Computed values

Formula, Space group, Theory, Remark, Excess enthalpy over a mechanical mixture of Pm-3m Rb3KH4 and Pm-3m Cs3KH4 [meV atom⁻¹]
tetragonal KRb2CsH4, "P4/mmm, tetragonal", DFT-LDA, doubtful: the cell and its end members may not have kept one structure, 9.399